Calculated properties

Na2SiSTe2 in I4mm | PET-OMat-S (machine-learned potential) | lowest optical phonon frequency at Γ (imaginary shown as negative) 10.97 cm-1